Within r2SCAN+rVV10, the (110) MgRuNiAl surface [F-43m, no. 216] (16.8 Å thick) is found to have a calculated bandgap energy of 0.00 eV.

Within HISS, the (100) surface of Cd4HgS4Te [Imm2] (8.5 Å film) is found to have a calculated bandgap energy of 1.96 eV.

Within BEEF-vdW, the (010) Pd6ZnIn5 surface [C2/m, no. 12] (13.7 Å thick) is found to have a calculated bandgap energy of 0.00 eV.

Within WC, the (11-20) YCuP surface [P-6m2, no. 187] (11.7 Å thick) is found to have a calculated bandgap energy of 0.00 eV.

Experimentally, bulk Cu2O (Pn-3m) has a band gap of 2.2 eV (direct). Within HSE12s, the (110) Cu2O surface [Cmcm, no. 63] (13.1 Å thick) is found to have a calculated bandgap energy of 1.99 eV.

As measured, LaPt (Cmcm) has a band gap of 0 eV (a metal, no gap). LaPt [Fm-3m, no. 225] was studied in sX-LDA, where its calculated bandgap energy equals 0.00 eV.

the (010) Sc4N2Se3 surface [C2/m, no. 12] (5.5 Å thick) was studied in HSE06, where its calculated bandgap energy equals 1.49 eV.

The (111) surface of NbRh3 [Pm-3m] (4.4 Å film) was studied in HSE12+SOC, where its calculated bandgap energy equals 0.00 eV.

The (010) surface of La3Pd2Sn4 [C2/m] (7.0 Å film) was studied in r2SCAN, where its calculated bandgap energy equals 0.00 eV.

FePt3Cu4 [P-1, no. 2] was studied in HSE06, where its calculated bandgap energy equals 0.00 eV.

Pb5SSe2Te2 [Imm2, no. 44] was studied in HSE06, where its calculated bandgap energy equals 0.79 eV.

Within HSE06, the (100) Zn5S4Te surface [I-4, no. 82] (17.4 Å thick) is found to have a calculated bandgap energy of 2.52 eV.

Within LDA, the (11-20) In2TeSe surface [R-3m, no. 166] (8.5 Å thick) is found to have a calculated bandgap energy of 0.00 eV.

Within HSE06, a thin (0001)-oriented layer of Ag4Cu (around 11 Å thick, {111} surface in the parent cubic setting, substitutional Au on the outermost Ag sites) is found to have a calculated bandgap energy of 0.00 eV.

Zr4N4At3I [Fmm2] was studied in DD-r2SCANH, where its calculated bandgap energy equals 1.97 eV.

Within HSE06, the (11-20) surface of BaSrPtSi [R3m] (8.5 Å film) is found to have a calculated bandgap energy of 0.00 eV.

Within LDA, a thin (100)-oriented layer of TlHF2 (approximately 9 Å thick, indexed in the ordered unit cell, with Br on the outermost F sites) is found to have a calculated bandgap energy of 2.22 eV.

Within r2SCAN+rVV10, the (100) Sc4FeCo3 surface [I4/mmm, no. 139] (4.3 Å thick) is found to have a calculated bandgap energy of 0.00 eV.

Within r2SCAN+rVV10, WFe2Ni [I-4m2, no. 119] is found to have a calculated bandgap energy of 0.00 eV.

Within rMS-RPBEl, ZrOHBr [R3m] is found to have a calculated bandgap energy of 3.69 eV.

Within HISS, a free-standing 2D crystal of ScSeCl [Pmmn, no. 59] (layer count 2) is found to have a calculated bandgap energy of 2.80 eV.

Within BEEF-vdW, the (110) surface of Au5Cu4Ge [P4/mmm] (8.8 Å film) is found to have a calculated bandgap energy of 0.00 eV.

In the lab, bulk NdSF (tetragonal, PbFCl type, P4/nmm) shows an optical gap of 2.6 eV (diffuse reflectance). the (100) NdSF surface [P4/nmm, no. 129] (3.9 Å thick) was studied in HSE12, where its calculated bandgap energy equals 4.61 eV.

Experimentally, bulk MgTiO3 (geikielite, R-3) has a band gap of 3.7 eV. the (100) MgTiO3 surface [P-1, no. 2] (15.1 Å thick) was studied in HISS, where its calculated bandgap energy equals 6.05 eV.